* the reaction MoBr4* + H* → MoBr3* + HBr* on Mo(110) precovered with 10.7 H per nm², 1.12 nm² cell: rev-vdW-DF2 (remark: this method missed its lab check on clean surfaces' barriers; it may split as it lands; the barrier may be too high, as the path starts above the reactants' lowest state; no saddle, and the path may rise further) peak energy of the proposed reaction pathway with respect to the separately adsorbed reactants 3.24 eV
* reaction HfCp2Cl2* + H* → HfCp2Cl* + HCl* on Si-terminated HfSi(210) (axes b < c < a): RPBE//rev-vdW-DF2 (remark: freeing the products takes more than this barrier; no saddle, and the path may rise further; a reactant or product has no intact minimum) peak energy of the proposed reaction pathway with respect to the separately adsorbed reactants 1.61 eV